Calculated properties

[HSE06-D3//r2SCAN+rVV10] octafluorocyclobutane adsorbed on Ge(100)-(2×1), with one Cl on each dimer atom, molecularly adsorbed at 0.78 per nm² (remark: not checked against measurements): adsorbate binding energy Eb (more negative = stronger binding) = -0.18 eV
[HSE06-D3//r2SCAN+rVV10] AlMe3 adsorbed on fluorinated bixbyite In2O3(111), with 3.4 bridging F per nm², coverage 0.56 per nm², intact (remark: not checked against measurements; counts from the monomer, though the vapour can be largely dimers; at best metastable, as a reacted form is lower in r2SCAN+rVV10): adsorbate binding energy Eb (more negative = stronger binding) = -2.09 eV
[optB88-vdW//rev-vdW-DF2] CH3CHCH2 adsorbed on Ru(0001) (remark: the same calculation in rev-vdW-DF2 missed its lab check): adsorption energy ΔE_ads (exothermic negative) = -1.32 eV, ΔEf [CH4(g)/H2(g) reference] = 1.49 eV
[RPBE-D3//r2SCAN+rVV10] Ta(NtBu)(NEt2)3 adsorbed on amorphous Si3N4 with 4.3 NH2 and 4.3 NH per nm², molecularly adsorbed at 0.43 per nm² (remark: not checked against measurements; one small patch, and a learned potential made the glass; the surface is metastable, as it has a lower form): adsorbate binding energy Eb (more negative = stronger binding) = -1.24 eV